{"compound": "Al3B5C", "space_group": "Amm2", "system": "-3% (001) biaxial strain", "method": "DFT-PBE", "lattice parameter a [angstrom]": 3.398, "b-axis length [angstrom]": 2.842, "unit cell dimension c [angstrom]": 15.38, "mass per unit volume [g/cc]": 3.287, "average nearest-neighbor distance [angstrom]": 1.887, "minimum first-shell coordination distance d_min of Al [angstrom]": 2.331}
{"compound": "Ta2MoHg", "space_group": "Fm-3m", "system": "at 8 GPa", "method": "DFT-PBEsol", "lattice parameter a [angstrom]": 6.464, "mass per unit volume [g/cc]": 16.19, "average nearest-neighbor distance [angstrom]": 2.799, "minimum first-shell coordination distance d_min of Ta [angstrom]": 2.799, "longest Ta bond length in the first coordination shell [angstrom]": 2.799, "volumetric change [%]": -3.439}
{"compound": "NaLaTi2O6", "space_group": "Pmm2", "system": "at 5 GPa", "method": "DFT (LDA)", "lattice parameter a [angstrom]": 3.788, "b-axis length [angstrom]": 7.682, "unit cell dimension c [angstrom]": 3.788, "mass per unit volume [g/cc]": 5.328, "average nearest-neighbor distance [angstrom]": 2.044, "minimum first-shell coordination distance d_min of O [angstrom]": 1.848}
{"compound": "Rb2K4Fe2O5", "space_group": "C2/m", "method": "PBE+U", "lattice parameter a [angstrom]": 6.953, "b-axis length [angstrom]": 11.73, "unit cell dimension c [angstrom]": 6.888, "conventional unit cell angle β [deg]": 90.70}
{"compound": "TaPF", "space_group": "P3m1", "method": "PBE+D3(BJ)", "lattice parameter a [angstrom]": 3.238, "unit cell dimension c [angstrom]": 5.449, "mass per unit volume [g/cc]": 7.752, "average nearest-neighbor distance [angstrom]": 2.328, "minimum first-shell coordination distance d_min of P [angstrom]": 2.433, "longest P bond length in the first coordination shell [angstrom]": 2.433}
{"compound": "Pb2CrGaO5", "space_group": "Ima2", "method": "PBE+U", "lattice parameter a [angstrom]": 15.00, "b-axis length [angstrom]": 5.928, "unit cell dimension c [angstrom]": 5.747}
{"compound": "RhCuAl2", "space_group": "P4mm", "method": "DFT-PBE", "lattice parameter a [angstrom]": 3.260, "unit cell dimension c [angstrom]": 5.277, "mass per unit volume [g/cc]": 6.528, "average nearest-neighbor distance [angstrom]": 2.534, "minimum first-shell coordination distance d_min of Cu [angstrom]": 2.533, "longest Cu bond length in the first coordination shell [angstrom]": 2.788}
{"compound": "BaCaTi2O6", "space_group": "P4mm", "method": "DFT-PBE", "lattice parameter a [angstrom]": 5.546, "unit cell dimension c [angstrom]": 4.239, "mass per unit volume [g/cc]": 4.701, "average nearest-neighbor distance [angstrom]": 2.028}
{"compound": "ordered Sn0.5Ge0.5Te", "space_group": "R3m", "system": "-1% (0001) biaxial strain", "method": "DFT-PBEsol", "lattice parameter a [angstrom]": 4.252, "unit cell dimension c [angstrom]": 43.47, "mass per unit volume [g/cc]": 6.537, "average nearest-neighbor distance [angstrom]": 2.937, "minimum first-shell coordination distance d_min of Te [angstrom]": 2.865, "longest Te bond length in the first coordination shell [angstrom]": 3.256}
{"compound": "high quartz (SiO2)", "system": "+2.4% (0001) biaxial strain", "experiment": "unstrained SiO2 (β-quartz, P6222): a = 4.999, c = 5.459 Å, density = 2533 kg/m³ (high-temperature phase)", "method": "DFT-PBEsol", "lattice parameter a [angstrom]": 5.202, "unit cell dimension c [angstrom]": 5.395, "mass per unit volume [g/cc]": 2.367, "average nearest-neighbor distance [angstrom]": 1.622, "minimum first-shell coordination distance d_min of O [angstrom]": 1.622, "longest O bond length in the first coordination shell [angstrom]": 1.622}
{"compound": "HfTiIr2Si4", "space_group": "Pm", "system": "uniaxially strained by -3% along [010]", "method": "DFT-r2SCAN", "lattice parameter a [angstrom]": 4.722, "b-axis length [angstrom]": 3.762, "unit cell dimension c [angstrom]": 6.553, "mass per unit volume [g/cc]": 10.32, "average nearest-neighbor distance [angstrom]": 2.416, "minimum first-shell coordination distance d_min of Hf [angstrom]": 2.467}
{"compound": "Cu2InAlS4", "space_group": "I-4", "method": "DFT-PBE", "lattice parameter a [angstrom]": 5.454, "unit cell dimension c [angstrom]": 10.90, "mass per unit volume [g/cc]": 4.069, "average nearest-neighbor distance [angstrom]": 2.327, "minimum first-shell coordination distance d_min of Cu [angstrom]": 2.323, "longest Cu bond length in the first coordination shell [angstrom]": 2.341}